Computed values

Crystal; Space group; System; Functional; Electronic density of states near the Fermi level (within about 0.4 eV) [states/eV per atom]
Y₃RhPd₂Sn₃; P31m; substitutional bismuth impurity at the tin site, 1 in 9; r²SCAN; 0.442